First-principles data

1. monoclinic gallium(III) oxide, strontium dopant on a gallium site, defect charge 0, S = 1/2, Ga position (6 × O, d_avg = 2.00 Å), ~C1 point symmetry: DD-PBE0 on HSE06 geometries (remark: a lower, rearranged state exists) N↑ − N↓ summed over all Ga atoms -0.02 electrons, N↑ − N↓ summed over all O atoms 1.00 electrons, N↑ − N↓ summed over all Sr atoms 0.01 electrons
2. RuTi [Pm-3m], Cd migration by the vacancy mechanism, on Ti's site, paired with a vacancy of Ti: r2SCAN Bader charge on Cd in the most stable configuration 0.05 e, μ(Cd) in the lowest-energy state 0 Bohr magnetons, relaxation volume in the lowest-energy state -2.7 Å^3, d_min(Cd-Ru) in the lowest-energy configuration 2.74 Å, d_min(Cd-Ti) in the lowest-energy configuration 3.01 Å
3. the reaction 3/2 [Cu(Me-amd)]2(g) + 4 Al(CH3)3(g) → Cu3Al(s) + 3 Al(Me-amd)(CH3)2(g) + 6 CH3(g), Me-amd: N,N'-dimethylacetamidinate: RPBE//rev-vdW-DF2 (remark: this method missed its lab check, putting depositions too far uphill) electronic contribution to the reaction energy 3.93 eV, reaction free energy at 200 °C with each gas at 1 bar 1.11 eV, reaction free energy at 300 °C with each gas at 1 bar 0.61 eV, reaction free energy at 400 °C with each gas at 1 bar 0.12 eV
4. zinc-blende GaAs [F-43m], B on Ga's site next to Cu on Ga's site, charge -1, Cs symmetry, local vibrational mode: the 3rd highest of 3: r2SCAN (remark: a nearby empty level may soften the modes too much) harmonic vibrational frequency shift on substituting ¹⁰B for the defect's ¹¹B 21.6 cm^-1
5. amorphous In-Ga-O with In:Ga = 2:1, O atom (bonded to 4 In; 3.74 Å from the defect) at an O vacancy (charge +2; the missing O was bonded to 2 In and 1 Ga; nearest metals Ga at 1.9 Å, In at 2.5 Å, In at 2.8 Å, In at 3.2 Å and In at 3.6 Å): r2SCAN (remark: not checked against measurements; a learned potential made the glass; includes a lasting rearrangement of the glass; without the cell's charged background, about 0.2 eV higher per unit of positive charge; with the core hole its sign may differ) initial-state ΔBE(O 1s) vs. the O mean in the defect-free film -0.11 eV, initial-state contribution to the O 1s binding energy shift, referenced to the same atom with no defect present -0.16 eV
6. AlN (wurtzite), Zn content 8.33% and Hf content 8.33% of cation sites, (0001) film, 0% biaxial strain, Al40Zn4Hf4N48 SQS cell, homogeneous polarization switching via the h-BN-like structure: HSE06 on r2SCAN+rVV10 geometries theoretical band gap Eg (at the transition state) 3.26 eV
7. 4H-SiC(0001):H (one H per top Si atom) following adsorption of 6.1 HF per square nanometre, removal of one surface atom as SiF4(g), lateral cell area of 0.98 nm²: HSE06//r2SCAN+rVV10 (remark: not checked against measurements; a rebuilt layer, which a real surface needn't reach; an upper bound; on the hexagonally stacked one of this polytype's two terraces) lowest-energy removal cost among the sites examined, any ligands taken off the surface 2.49 eV
8. N dangling bond (backed by two Si) with added F near the interface of Si3N4 on the polar faces of Al0.25Ga0.75N, Si3N4/Al0.25Ga0.75N interface #2 (N-polar, (000-1)), 1.8 Å on the amorphous Si3N4 side: r2SCAN (remark: one site in one model; a lower structure may be missing; the passivant doesn't stay bonded at the defect; the defect moves or rebonds away from this site; a nearby site is lower; a lower state of another sort isn't counted; the same calculation in HSE06 missed its lab check) defect transition level (0/-2) above EV of Al0.25Ga0.75N 1.07 eV
9. Al2Sc [Fd-3m], free-standing wire, 0.8 nm across and running along [110],, 15 atoms/cell, cell formula Al10Sc5, 300 K, I ∥ wire axis: RPBE on rescaled r2SCAN geometries (remark: not checked against measurements) conductance in the ballistic limit (Fermi energy shifted by -0.2 eV) 2.21 G₀, conductance in the ballistic limit (Fermi energy shifted by -0.1 eV) 2.33 G₀, conductance in the ballistic limit (Fermi energy shifted by +0.1 eV) 1.62 G₀, conductance in the ballistic limit (Fermi energy shifted by +0.2 eV) 2.68 G₀
10. bare Cu(111) surface, C atom (bonded to 3 H and C; one of 3 alike) of intact adsorbed (3-aminopropyl)triethoxysilane, surface coverage 0.67 nm⁻²: r2SCAN ΔSCF on r2SCAN+rVV10 geometries (remark: not checked against measurements) core-level C 1s binding-energy shift (relative to C bonded to 3 H and C in gaseous APTES, after adding the adsorbate-free surface's work function) -0.78 eV, initial-state part of the C 1s shift (relative to C bonded to 3 H and C in gaseous APTES, after adding the adsorbate-free surface's work function) 1.03 eV, final-state (screening) part of the C 1s shift (relative to C bonded to 3 H and C in gaseous APTES, after adding the adsorbate-free surface's work function) -1.81 eV
11. hydrogen-terminated germanium (111) with one Ge-H bond per top-layer atom, etch step (*Ge)GeCl3 + Cl2(g) → *GeCl + GeCl4(g) (Cl2 breaking the last Ge-Ge back bond; once the site has reacted with 2 HCl), periodic slab with a lateral area of 1.25 nm²: r2SCAN+rVV10 (remark: may include the relief of strain in an etched pit) ZPE correction to the reaction energy (separated reactants → separated products) 0.02 eV
12. P42/nmc-phase HfO2 with 3.12% La and 3.12% Y cation substitution, compensated by vacancies on 1.56% of the O sites, 0 GPa, Hf30LaYO63 quasirandom supercell, single configuration: r2SCAN+rVV10 (remark: the tetragonal cell is distorted, and is tetragonal only on average) average QTAIM atomic charge of La 2.15 e, average QTAIM atomic charge of Hf 2.73 e, average QTAIM atomic charge of Y 2.26 e, average QTAIM atomic charge of O -1.37 e
13. 4H-SiC(11-20)/SiO2 interface structure, C atom (bonded to 1 H at 1.10 Å and 3 Si at 1.85 to 1.86 Å; bonded to the added H; 0.7 Å into the 4H-SiC from the interface) at a Si vacancy with added 2 H (charge -1; spin moment 1 μB; 2.1 Å into the 4H-SiC from the interface) in a stack: PBEsol ΔSCF on HSE06 geometries (remark: atoms' shifts narrowly missed their lab check; one small model of the interface; the mean of any spin-split line) ΔEB(C 1s) relative to the same atom in the defect-free system -0.62 eV
14. wz-Zn0.67Mg0.33O with Ga and compensating vacancies on 8.33% and 4.17% of the cation lattice sites, respectively, 0 GPa, Zn26Mg16Ga4O48 quasirandom supercell, single configuration: r2SCAN (remark: the same calculation in r2SCAN+rVV10 missed its lab check) in-plane optical dielectric constant (perpendicular to c) 3.55, high-frequency dielectric constant parallel to the c axis 3.61
15. baddeleyite-type hafnia, carbon dopant on an oxygen site next to a silicon dopant on a hafnium site, 3-fold Hf-coordinated O site, mean distance 2.08 Å, total magnetic moment 1 μB for q = +3 and 0 μB for q = +2: HSE06 (remark: it has rearranged away from the named sites; such barriers missed their lab check, and real ones can be far lower) classical e⁻ capture barrier (CCD curve crossing, q_initial = +3) 0.70 eV, Eb (Marcus), electron capture, q = +3 0.46 eV
16. Pt(PF3)(ads) → Pt(ads) + PF3(ads) on Pt(111): rev-vdW-DF2 (remark: this method missed its lab check) Ea from the adsorbed reactant 0.55 eV